First-principles data

With r²SCAN+U+rVV10, we obtain for Cs₂VCl₆ (space group I4/mmm) a magnetic polarization J of 0.045 T.